Calculated properties

With HSE06, we obtain for tetragonal Ti4Zn (I4/mmm) (remark: doubtful: it relaxed to a cell whose proportions differ from the given one's by over 8%) an electronic density of states near the Fermi level (within about 0.4 eV) of 0.775 states/eV per atom.
Calculations on corundum-type vanadium(III) oxide (R-3c) ((10-10)-plane biaxial strain: -1.2%) with r2SCAN yield a lowest Γ-point phonon frequency excluding acoustic modes (imaginary reported as negative) of 137.0 cm⁻¹.
With r2SCAN, we obtain for rhombohedral Ag3AuO2 (R-3m) an electron band mass of 1.10 m0.
Calculations on TiAgAu (I4mm) (on the lattice of TiPtAu) with HSE06 yield an electronic density of states near the Fermi level (within about 0.2 eV) of 0.293 states/eV per atom, a spin polarization near the Fermi level of 32.90 % and a maximum spin magnetic moment on a single atom of 0.606 μB.
With PBEsol, we obtain for monoclinic La2Zn2AlGa (Cm) an atomic volume of 21.8 Å³/atom.
Calculations on tetragonal TaNb5Si2 (P-4m2) with PBEsol yield an atomic volume of 16.2 Å³/atom.
With MACE-MPA-0 (machine-learned potential), we obtain for rhombohedral LaZnAsO (R-3m) a lowest Γ-point phonon frequency excluding acoustic modes (imaginary reported as negative) of 62.23 cm⁻¹.
With PBEsol, we obtain for tetragonal Cd5SSe4 (I-4) an atomic volume of 27.4 Å³/atom.
With r2SCAN, we obtain for Al5PAs4 (I-4m2) (remark: without LO-TO splitting) an ω_max(Γ) of 440 cm⁻¹.
With LDA (VWN), we obtain for cubic Pt6Ag2B (Fm-3m) a theoretical band-gap energy of 0.00 eV.
Calculations on tetragonal Na2RuO2Cl4 (I4/mmm) with PBEsol yield a theoretical E_g^dir of 1.502 eV.
With HSE06, we obtain for monoclinic La2Al2Se3S (Cm) a theoretical band-gap energy of 0.69 eV.